DFT results

crystal & case & theory & remark & result \\
\hline
hydroxylated hexagonal La2O3(0001), with 10.0 OH per nm² & Ti atom (in C6H18N3Ti; bonded to 3 N, and to 2 O of the surface) of the adsorbed product of the step O-H* + Ti(NMe2)4 → O-Ti(NMe2)3* + HNMe2, coverage 0.83 per nm² & PBEsol ΔSCF on r²SCAN+rVV10 geometries & its lab check passed, but had no case like this; one of several forms of this termination; the surface is metastable, as it has a lower form; its calibration, in a metal, may not carry over; the product may have lower forms; a little less sure, as it converged slowly; less sure for a transition metal in a compound & core-level Ti 2p3/2 binding energy (from the vacuum level of the adsorbate-free surface, calibrated to one measured line) 459.38 eV \\
bare (100) face of TiN & surface Ti atom (bonded to 5 N, and to Cl of the adsorbate; 0.1 Å below the adsorbate-free surface's top heavy atom; one of 2 alike) beside intact adsorbed HfCp2Cl2, 0.86 nm⁻² coverage & PBEsol ΔSCF on r²SCAN+rVV10 geometries & its lab check passed, but had no case like this; its calibration, in a metal, may not carry over & core-level Ti 2p3/2 binding energy (from the Fermi level, calibrated to one measured line) 454.87 eV \\